free pair of neutral zinc and rhodium atoms, lowest electronic state found, head-on collision, vs. center-of-mass energy by scalar-relativistic LDA (remark: not checked against measurements) => r_min(E = 1 eV) 1.786 Å, r_min(E = 3 eV) 1.694 Å, r_min(E = 10 eV) 1.522 Å, r_min(E = 30 eV) 1.316 Å, r_min(E = 100 eV) 1.064 Å, r_min(E = 300 eV) 0.832 Å
free pair of neutral arsenic and niobium atoms, lowest electronic state found, head-on collision, vs. center-of-mass energy by scalar-relativistic ωB97M-V (remark: not checked against measurements) => r_min(E = 1 eV) 1.810 Å, r_min(E = 3 eV) 1.739 Å, r_min(E = 10 eV) 1.592 Å, r_min(E = 30 eV) 1.382 Å, r_min(E = 100 eV) 1.109 Å, r_min(E = 300 eV) 0.855 Å
free pair of neutral argon and arsenic atoms, lowest electronic state found, head-on collision, vs. center-of-mass energy by scalar-relativistic LDA (remark: not checked against measurements) => r_min(E = 1 eV) 2.376 Å, r_min(E = 3 eV) 1.895 Å, r_min(E = 10 eV) 1.573 Å, r_min(E = 30 eV) 1.306 Å, r_min(E = 100 eV) 1.015 Å, r_min(E = 300 eV) 0.748 Å
free pair of neutral iron and selenium atoms, lowest electronic state found, head-on collision, vs. center-of-mass energy by scalar-relativistic MP2 (remark: not checked against measurements; far from CCSD(T), as second order isn't enough) => r_min(E = 10 eV) 1.440 Å, r_min(E = 30 eV) 1.237 Å
free pair of neutral beryllium and tin atoms, lowest electronic state found, head-on collision, vs. center-of-mass energy by scalar-relativistic MP2 (remark: not checked against measurements) => r_min(E = 1000 eV) 0.3685 Å, r_min(E = 3000 eV) 0.230 Å
free pair of neutral zinc and niobium atoms, lowest electronic state found, head-on collision, vs. center-of-mass energy by scalar-relativistic MP2 (remark: not checked against measurements) => r_min(E = 1 eV) 2.098 Å, r_min(E = 3 eV) 1.896 Å, r_min(E = 30 eV) 1.343 Å, r_min(E = 100 eV) 1.059 Å
free pair of neutral barium and lutetium atoms, lowest electronic state found, head-on collision, vs. center-of-mass energy by scalar-relativistic CCSD(T) (remark: not checked against measurements) => r_min(E = 1 eV) 2.582 Å, r_min(E = 3 eV) 2.254 Å, r_min(E = 30 eV) 1.606 Å, r_min(E = 100 eV) 1.277 Å, r_min(E = 300 eV) 1.004 Å, r_min(E = 1000 eV) 0.747 Å
free pair of neutral gallium and tungsten atoms, lowest electronic state found, head-on collision, vs. center-of-mass energy by scalar-relativistic ωB97M-V (remark: not checked against measurements; lacks spin-orbit coupling, which matters here) => r_min(E = 1 eV) 1.988 Å, r_min(E = 3 eV) 1.863 Å, r_min(E = 10 eV) 1.634 Å, r_min(E = 30 eV) 1.388 Å, r_min(E = 100 eV) 1.117 Å
free pair of neutral neon and bromine atoms, lowest electronic state found, head-on collision, vs. center-of-mass energy by scalar-relativistic LDA (remark: not checked against measurements) => r_min(E = 1000 eV) 0.4446 Å, r_min(E = 3000 eV) 0.2918 Å
free pair of neutral xenon and tantalum atoms, lowest electronic state found, head-on collision, vs. center-of-mass energy by scalar-relativistic CCSD(T) (remark: not checked against measurements; lacks spin-orbit coupling, which matters here) => r_min(E = 1 eV) 2.507 Å, r_min(E = 3 eV) 2.225 Å, r_min(E = 10 eV) 1.913 Å, r_min(E = 30 eV) 1.616 Å, r_min(E = 100 eV) 1.292 Å
free pair of neutral xenon and rhenium atoms, lowest electronic state found, head-on collision, vs. center-of-mass energy by scalar-relativistic PBE0 (remark: not checked against measurements) => r_min(E = 300 eV) 1.020 Å, r_min(E = 1000 eV) 0.760 Å, r_min(E = 3000 eV) 0.559 Å
free pair of neutral mercury and thallium atoms, lowest electronic state found, head-on collision, vs. center-of-mass energy by scalar-relativistic Hartree-Fock (remark: not checked against measurements; lacks spin-orbit coupling, which matters here) => r_min(E = 1 eV) 2.528 Å, r_min(E = 3 eV) 2.228 Å, r_min(E = 10 eV) 1.914 Å, r_min(E = 30 eV) 1.636 Å, r_min(E = 100 eV) 1.340 Å
free pair of neutral beryllium and tungsten atoms, lowest electronic state found, head-on collision, vs. center-of-mass energy by scalar-relativistic Hartree-Fock (remark: not checked against measurements) => r_min(E = 300 eV) 0.581 Å, r_min(E = 1000 eV) 0.3869 Å, r_min(E = 3000 eV) 0.2471 Å
free pair of neutral yttrium and osmium atoms, lowest electronic state found, head-on collision, vs. center-of-mass energy by scalar-relativistic Hartree-Fock (remark: not checked against measurements; lacks spin-orbit coupling, which matters here) => r_min(E = 3 eV) 1.878 Å, r_min(E = 10 eV) 1.634 Å, r_min(E = 30 eV) 1.417 Å, r_min(E = 100 eV) 1.171 Å
free pair of neutral boron and technetium atoms, lowest electronic state found, head-on collision, vs. center-of-mass energy by scalar-relativistic Hartree-Fock (remark: not checked against measurements) => r_min(E = 3 eV) 1.404 Å, r_min(E = 10 eV) 1.219 Å, r_min(E = 30 eV) 1.026 Å, r_min(E = 100 eV) 0.793 Å, r_min(E = 300 eV) 0.581 Å, r_min(E = 1000 eV) 0.3806 Å
an isolated pair of neutral S and Pt atoms, lowest electronic state found, head-on collision, by centre-of-mass energy by scalar-relativistic Hartree-Fock (remark: not checked against measurements; lacks spin-orbit coupling, which matters here) => r_min(E = 1 eV) 1.735 Å, r_min(E = 3 eV) 1.654 Å, r_min(E = 10 eV) 1.498 Å, r_min(E = 30 eV) 1.301 Å, r_min(E = 100 eV) 1.055 Å
an isolated pair of neutral O and Ge atoms, lowest electronic state found, head-on collision, by centre-of-mass energy by scalar-relativistic MP2 (remark: not checked against measurements) => r_min(E = 1000 eV) 0.3984 Å, r_min(E = 3000 eV) 0.2549 Å
an isolated pair of neutral Ir and Hg atoms, lowest electronic state found, head-on collision, by centre-of-mass energy by scalar-relativistic CCSD(T) (remark: not checked against measurements) => r_min(E = 300 eV) 1.035 Å
free pair of neutral potassium and cobalt atoms, lowest electronic state found, head-on collision, vs. center-of-mass energy by scalar-relativistic CCSD(T) (remark: not checked against measurements) => r_min(E = 1 eV) 1.966 Å, r_min(E = 3 eV) 1.717 Å, r_min(E = 10 eV) 1.412 Å, r_min(E = 30 eV) 1.165 Å, r_min(E = 100 eV) 0.900 Å, r_min(E = 300 eV) 0.693 Å
free pair of neutral sodium and cobalt atoms, lowest electronic state found, head-on collision, vs. center-of-mass energy by scalar-relativistic LDA (remark: not checked against measurements) => r_min(E = 1000 eV) 0.4167 Å, r_min(E = 3000 eV) 0.2733 Å
free pair of neutral strontium and ruthenium atoms, lowest electronic state found, head-on collision, vs. center-of-mass energy by scalar-relativistic LDA (remark: not checked against measurements) => r_min(E = 1 eV) 1.720 Å, r_min(E = 3 eV) 1.658 Å, r_min(E = 10 eV) 1.528 Å, r_min(E = 30 eV) 1.353 Å, r_min(E = 100 eV) 1.120 Å, r_min(E = 300 eV) 0.902 Å
an isolated pair of neutral C and Se atoms, lowest electronic state found, head-on collision, by centre-of-mass energy by scalar-relativistic Hartree-Fock (remark: not checked against measurements) => r_min(E = 1000 eV) 0.3765 Å, r_min(E = 3000 eV) 0.2299 Å
free pair of neutral carbon and indium atoms, lowest electronic state found, head-on collision, vs. center-of-mass energy by scalar-relativistic Hartree-Fock (remark: not checked against measurements) => r_min(E = 1 eV) 1.697 Å, r_min(E = 3 eV) 1.599 Å, r_min(E = 10 eV) 1.391 Å, r_min(E = 30 eV) 1.130 Å, r_min(E = 100 eV) 0.848 Å, r_min(E = 300 eV) 0.632 Å
an isolated pair of neutral V atoms, lowest electronic state found, head-on collision, by centre-of-mass energy by scalar-relativistic PBE0 (remark: not checked against measurements) => r_min(E = 1 eV) 1.465 Å, r_min(E = 3 eV) 1.385 Å, r_min(E = 10 eV) 1.255 Å, r_min(E = 30 eV) 1.091 Å, r_min(E = 100 eV) 0.878 Å, r_min(E = 300 eV) 0.689 Å
free pair of neutral cesium and lanthanum atoms, lowest electronic state found, head-on collision, vs. center-of-mass energy by scalar-relativistic r²SCAN (remark: not checked against measurements) => r_min(E = 300 eV) 1.038 Å, r_min(E = 1000 eV) 0.751 Å, r_min(E = 3000 eV) 0.538 Å
free pair of neutral aluminum and gallium atoms, lowest electronic state found, head-on collision, vs. center-of-mass energy by scalar-relativistic Hartree-Fock (remark: not checked against measurements) => r_min(E = 1000 eV) 0.462 Å, r_min(E = 3000 eV) 0.3072 Å
free pair of neutral bromine and indium atoms, lowest electronic state found, head-on collision, vs. center-of-mass energy by scalar-relativistic CCSD(T) (remark: not checked against measurements) => r_min(E = 1000 eV) 0.668 Å, r_min(E = 3000 eV) 0.4718 Å
free pair of neutral hydrogen and chromium atoms, lowest electronic state found, head-on collision, vs. center-of-mass energy by scalar-relativistic r²SCAN (remark: not checked against measurements) => r_min(E = 1 eV) 1.115 Å, r_min(E = 3 eV) 1.023 Å, r_min(E = 10 eV) 0.845 Å, r_min(E = 30 eV) 0.639 Å, r_min(E = 100 eV) 0.4344 Å, r_min(E = 300 eV) 0.2819 Å
free pair of neutral scandium and strontium atoms, lowest electronic state found, head-on collision, vs. center-of-mass energy by scalar-relativistic CCSD(T) (remark: not checked against measurements) => r_min(E = 10 eV) 1.735 Å, r_min(E = 30 eV) 1.410 Å, r_min(E = 100 eV) 1.082 Å, r_min(E = 300 eV) 0.818 Å, r_min(E = 1000 eV) 0.561 Å
an isolated pair of neutral C and Cs atoms, lowest electronic state found, head-on collision, by centre-of-mass energy by scalar-relativistic ωB97M-V (remark: not checked against measurements) => r_min(E = 1 eV) 1.819 Å, r_min(E = 3 eV) 1.659 Å, r_min(E = 10 eV) 1.422 Å, r_min(E = 30 eV) 1.187 Å, r_min(E = 100 eV) 0.916 Å, r_min(E = 300 eV) 0.662 Å
free pair of neutral boron and copper atoms, lowest electronic state found, head-on collision, vs. center-of-mass energy by scalar-relativistic PBE0 (remark: not checked against measurements) => r_min(E = 1000 eV) 0.3218 Å, r_min(E = 3000 eV) 0.1982 Å
free pair of neutral potassium and zinc atoms, lowest electronic state found, head-on collision, vs. center-of-mass energy by scalar-relativistic CCSD(T) (remark: not checked against measurements) => r_min(E = 1000 eV) 0.514 Å, r_min(E = 3000 eV) 0.3427 Å